| Crystal | Space group | System | Functional | Remark | Result |
|---|---|---|---|---|---|
| alpha-alumina | - | gallium–magnesium complex (Ga$_{Al}$–Mg$_{Al}$), charge -1, atom: Mg with 6 O at 1.94 to 2.09 Å, part of the defect | HSE06 ΔSCF on r2SCAN geometries | such values missed their lab check, which had only other elements; the frozen core may make Mg's shifts 10 to 20% too large | Mg 2p BE shift referenced to the magnesium-on-aluminum defect with charge -1 0.02 eV |
| baddeleyite-type hafnium oxide | - | magnesium–sulfur complex (Mg$_{Hf}$–S$_{O}$), charge 0, on the O site with 3 Hf at 2.04 to 2.14 Å, atom: Mg with 6 O at 1.96 to 2.39 Å and 1 S at 2.66 Å, part of the defect | r2SCAN ΔSCF | such values missed their lab check, which had only other elements; the frozen core may make Mg's shifts 10 to 20% too large | Mg 2p BE shift referenced to the magnesium-on-hafnium defect with charge -2 0.78 eV; initial-state component of the Mg 2p XPS chemical shift, referenced to magnesium substituting for hafnium in the -2 charge state 0.83 eV; core-hole screening contribution to the Mg 2p binding-energy shift with respect to substitutional Mg_Hf with charge -2 -0.05 eV |
| periclase (magnesium oxide) | - | technetium-for-magnesium substitution, charge -1, atom: Mg with 6 O at 1.98 to 2.11 Å, 4.2 Å from the defect | PBEsol ΔSCF on r2SCAN geometries | such values missed their lab check, which had only other elements; the frozen core may make Mg's shifts 10 to 20% too large | Mg 2p core-level shift relative to the perfect crystal -0.49 eV |
| beta-gallium oxide | - | magnesium–sulfur complex (Mg$_{Ga}$–S$_{O}$), charge +1, on the Ga site with 6 O at 1.94 to 2.07 Å and the O site with 3 Ga at 1.84 to 1.94 Å, atom: Mg with 5 O at 1.97 to 2.11 Å and 1 S at 2.68 Å, part of the defect | PBEsol ΔSCF on r2SCAN geometries | such values missed their lab check, which had only other elements; the frozen core may make Mg's shifts 10 to 20% too large | Mg 2p BE shift referenced to the magnesium-on-gallium defect with charge -1 0.97 eV |
| monoclinic ZrO2 | P21/c | Cl on O's site next to Mg on Zr's site, charge +3, on the O site with 3 Zr at 2.05 to 2.16 Å, atom: Mg with 5 O at 1.94 to 2.18 Å and 1 Cl at 2.44 Å, part of the defect | HSE06 ΔSCF on r2SCAN geometries | such values missed their lab check, which had only other elements; the frozen core may make Mg's shifts 10 to 20% too large | Mg 2p BE shift referenced to the magnesium-on-zirconium defect with charge -2 1.03 eV |
| alpha-quartz silica | - | magnesium–copper complex (Mg$_{Si}$–Cu$_{i}$), charge -1, atom: Mg with 4 O at 1.85 to 1.95 Å, part of the defect | r2SCAN ΔSCF | such values missed their lab check, which had only other elements; the frozen core may make Mg's shifts 10 to 20% too large | Mg 2p BE shift referenced to the magnesium-on-silicon defect with charge -2 1.47 eV; initial-state component of the Mg 2p XPS chemical shift, referenced to magnesium substituting for silicon in the -2 charge state 1.48 eV; core-hole screening contribution to the Mg 2p binding-energy shift with respect to substitutional Mg_Si with charge -2 -0.01 eV |
| cubic gallium arsenide | - | magnesium–oxygen complex (Mg$_{Ga}$–O$_{As}$), charge -2, atom: Mg with 1 O at 1.99 Å, 3 As at 2.69 to 2.74 Å and 1 Ga at 2.87 Å, part of the defect | HSE06 ΔSCF on r2SCAN geometries | such values missed their lab check, which had only other elements; one k-point can split like atoms by about 0.3 eV; the frozen core may make Mg's shifts 10 to 20% too large | Mg 2p BE shift referenced to the magnesium-on-gallium defect with charge -1 0.40 eV |
| rhombohedral LaAlO3 | R-3c | Mg on Al's site next to a vacancy of O, charge +1, atom: Mg with 5 O at 1.90 to 1.97 Å, part of the defect | PBEsol ΔSCF on r2SCAN geometries | such values missed their lab check, which had only other elements; the frozen core may make Mg's shifts 10 to 20% too large | Mg 2p BE shift referenced to the magnesium-on-aluminum defect with charge -1 0.61 eV |